{"compound": "HfO2(-111) (monoclinic, hydroxylated, 2.3 terminal OH nm⁻² + 2.3 bridging OH nm⁻²)", "system": "O atom (bonded to C, and to Hf of the surface) of intact adsorbed EtCOOH, adsorbed at a surface density of 0.76 × 10¹⁴ per cm²", "method": "HSE06 ΔSCF on r2SCAN+rVV10 geometries", "remark": "not checked against measurements; at best metastable, as a reacted form is lower", "core-level O 1s binding-energy shift (relative to O bonded to C in gaseous EtCOOH) [eV]": -0.63}
{"compound": "low-density amorphous InGaZnO4 (5.24 g/cm³)", "system": "O atom (neighbours Ga at 1.83 Å (which has 4 O), Ga at 1.83 Å (4 O), In at 2.28 Å (6 O)), pristine, quenched model 7", "method": "HSE06 ΔSCF on r2SCAN geometries", "remark": "not checked against measurements; a learned potential made the glass", "core-level O 1s binding-energy shift (relative to its element's mean in the defect-free film) [eV]": 0.12}
{"compound": "amorphous In-Ga-Zn-O (In:Ga:Zn = 2:1:1)", "system": "O atom (neighbours Ga at 1.91 Å (which has 5 O), In at 2.06 Å (5 O), In at 2.09 Å (5 O)), pristine, quenched model 1", "method": "r2SCAN ΔSCF", "remark": "not checked against measurements; a learned potential made the glass", "core-level O 1s binding-energy shift (relative to its element's mean in the defect-free film) [eV]": 0.05}
{"compound": "cubic Y2O3", "space_group": "Ia-3, no. 206", "system": "Sb_Y center, charge 0, on the Y site with 6 O at 2.28 Å, atom: O with 3 Y at 2.17 to 2.26 Å and 1 Sb at 2.52 Å, 2.5 Å from the defect", "method": "r2SCAN ΔSCF", "remark": "such values missed their lab check", "core-level O 1s binding-energy shift (relative to the perfect crystal) [eV]": -0.42, "initial-state part of the O 1s shift (relative to the perfect crystal) [eV]": -0.20, "final-state (screening) part of the O 1s shift (relative to the perfect crystal) [eV]": -0.22}
{"compound": "Si-terminated bare CoSi2(111) surface (outermost trilayer Si-Co-Si)", "system": "O atom (bonded to C and Si, and to Si of the surface) of intact adsorbed SiMe3(OMe), adsorbed at a surface density of 0.91 × 10¹⁴ per cm²", "method": "PBEsol ΔSCF on r2SCAN+rVV10 geometries", "remark": "not checked against measurements", "core-level O 1s binding-energy shift (relative to O bonded to C and Si in gaseous SiMe3(OMe), after adding the adsorbate-free surface's work function) [eV]": 0.71}
{"compound": "amorphous In-Ga-Zn-O (In:Ga:Zn = 2:1:2)", "system": "O atom (of a hydroxyl; neighbours Zn at 1.92 Å (which has 4 O), In at 2.18 Å (5 O); H at 0.990 Å; 0.99 Å from the defect) at interstitial H (charge +1; as a hydroxyl; nearest metals Zn at 2.4 Å, In at 2.5 Å, Ga at 2.5 Å, Ga at 2.5 Å and Zn at 2.6 Å)", "method": "r2SCAN ΔSCF", "remark": "a learned potential made the glass; without the cell's charged background, about 0.2 eV higher per unit of positive charge", "core-level O 1s binding-energy shift (relative to its element's mean in the defect-free film) [eV]": 1.56}
{"compound": "amorphous La2O3 on amorphous HfO2", "system": "O atom (bonded to 4 Hf at 2.10 to 2.32 Å; 3.6 Å into the amorphous HfO2 from the interface) in a stack", "method": "PBEsol ΔSCF on HSE06 geometries", "remark": "atoms' shifts narrowly missed their lab check; one small model of the interface; includes this model's interface dipole", "core-level O 1s binding-energy shift (relative to the mean line inside the amorphous La2O3) [eV]": 1.70, "initial-state part of the O 1s shift (relative to the mean line inside the amorphous La2O3) [eV]": 1.33, "final-state (screening) part of the O 1s shift (relative to the mean line inside the amorphous La2O3) [eV]": 0.37}
{"compound": "4H-SiC/SiO2 heterostructure formed on the polar faces (model no. 3)", "system": "O atom (bonded to 2 Si at 1.59 to 1.60 Å with an angle of 162°; 3.4 Å from the defect's centre; 1.9 Å into the amorphous SiO2 from the interface at the C face (000-1) of 4H-SiC) at a C dangling bond (backed by three Si) with added F (charge 0; at the interface at the C face (000-1) of 4H-SiC) in a stack", "method": "HSE06 ΔSCF", "remark": "atoms' shifts narrowly missed their lab check; one small model of the interface", "core-level O 1s binding-energy shift (relative to the same atom without the defect) [eV]": -0.12}
{"compound": "In-Ga-O in the amorphous phase (In:Ga at. ratio 3:1)", "system": "O atom (neighbours In at 2.11 Å (which has 6 O), In at 2.12 Å (5 O), In at 2.25 Å (5 O), In at 2.26 Å (6 O)), pristine, quenched model 1", "method": "r2SCAN ΔSCF", "remark": "not checked against measurements; a learned potential made the glass", "core-level O 1s binding-energy shift (relative to its element's mean in the defect-free film) [eV]": 0.19}
{"compound": "SiO2/Si(110) (model 2)", "system": "O atom (bonded to 2 Si at 1.61 to 1.62 Å with an angle of 120°; 3.3 Å from the defect's centre; 0.5 Å into the amorphous SiO2 from the interface) at a Si dangling bond (backed by three Si, a centre of the Pb family) (charge -1; 1.8 Å into the Si from the interface) in a stack", "method": "r2SCAN ΔSCF on HSE06 geometries", "remark": "atoms' shifts narrowly missed their lab check; one small model of the interface", "core-level O 1s binding-energy shift (relative to the same atom without the defect) [eV]": -0.59}
{"compound": "dried amorphous SiO2, with strained, exposed Si and 1.4 free OH per nm²", "system": "O atom (in C5H9O2; bonded to C; accepting an H bond from O) of reacted tBuCOOH (split into C5H9O2 (on Si) and H (on O)), coverage 0.69 per nm²", "method": "PBEsol ΔSCF on r2SCAN+rVV10 geometries", "remark": "not checked against measurements; one small patch, and a learned potential made the glass; the surface is metastable, as it has a lower form; other products may be lower", "core-level O 1s binding-energy shift (relative to O bonded to C in gaseous tBuCOOH) [eV]": 0.15}
{"compound": "monoclinic HfO2(001) film on an amorphous SiO2 substrate", "system": "O atom (bonded to 4 Hf at 2.07 to 2.79 Å; 1.9 Å from the defect's centre; 2.2 Å into the monoclinic HfO2 from the interface) at an O vacancy (charge +2; 1.5 Å into the monoclinic HfO2 from the interface) in a stack", "method": "PBEsol ΔSCF on HSE06 geometries", "remark": "atoms' shifts narrowly missed their lab check; one small model of the interface", "core-level O 1s binding-energy shift (relative to the same atom without the defect) [eV]": 0.90, "initial-state part of the O 1s shift (relative to the same atom without the defect) [eV]": 1.00, "final-state (screening) part of the O 1s shift (relative to the same atom without the defect) [eV]": -0.10}
{"compound": "amorphous In-Ga oxide (In:Ga = 1:1)", "system": "O atom (neighbours Ga at 1.88 Å (which has 4 O), In at 2.21 Å (6 O), In at 2.22 Å (6 O), In at 2.36 Å (6 O)), defect-free, quenched sample 3", "method": "LAK ΔSCF on r2SCAN geometries", "remark": "not checked against measurements; a learned potential made the glass", "core-level O 1s binding-energy shift (relative to its element's mean in the defect-free film) [eV]": 0.47}
{"compound": "amorphous In-Ga-Zn-O (In:Ga:Zn = 3:1:2)", "system": "O atom (neighbours Ga at 1.93 Å (which has 5 O), In at 2.13 Å (6 O), In at 2.16 Å (6 O), Zn at 2.31 Å (5 O)), pristine, quenched model 1", "method": "HSE06 ΔSCF on r2SCAN geometries", "remark": "not checked against measurements; a learned potential made the glass", "core-level O 1s binding-energy shift (relative to its element's mean in the defect-free film) [eV]": -0.01}
{"compound": "metal-insulator-metal stack of monoclinic (010) HfO2 with (001) TiN electrodes", "system": "O atom (bonded to 3 Hf at 2.07 to 2.16 Å; 2.0 Å from the defect's centre; 3.6 Å into the monoclinic HfO2(010) from the electrode's outer plane) at an O vacancy (2.0 Å into the monoclinic HfO2(010) from the electrode's outer plane) in a stack", "method": "LAK ΔSCF on r2SCAN geometries", "remark": "atoms' shifts narrowly missed their lab check; one small model of the interface; the stack has a lower, rebuilt form; the shift's zero is unsure by a few tenths of an eV", "core-level O 1s binding-energy shift (relative to the mean line 3 to 5.5 Å from the metal in the monoclinic HfO2(010) without the defect) [eV]": -0.35}
{"compound": "amorphous Al2O3 with an amorphous HfO2 overlayer", "system": "O atom (bonded to 1 Al at 1.82 Å and 2 Hf at 2.07 to 2.17 Å; 1.6 Å from the defect's centre; 1.3 Å into the amorphous HfO2 from the interface) at an O vacancy (charge +1; spin moment 1 μB; 1.7 Å into the amorphous HfO2 from the interface) in a stack", "method": "r2SCAN ΔSCF on HSE06 geometries", "remark": "atoms' shifts narrowly missed their lab check; one small model of the interface; the mean of any spin-split line; includes a wider rearrangement of the stack; the carrier is trapped on other atoms nearby", "core-level O 1s binding-energy shift (relative to the mean line inside the amorphous HfO2 without the defect) [eV]": 0.35}